We ran GGA-PBEsol on orthorhombic SrCa2Ga4 (Immm) and found that its a-axis lattice constant is 4.228 Å, its unit-cell parameter b is 4.544 Å, its cell parameter along the c axis is 18.54 Å, its density is 4.164 g cm⁻³ and its average nearest-neighbor distance is 2.814 Å.